* half-Heusler TiPdSn (F4̄3m): HSE06 calculated least direct gap 1.67 eV